Simulation summary

When Sc4Au6CuAg (I4mm) is calculated with DFT-PBEsol, the bulk modulus K is 131 GPa.
When Ca2SrO3 (P-3m1) is calculated with PET-OMAD-S (machine-learned potential), the bulk modulus K is 103 GPa.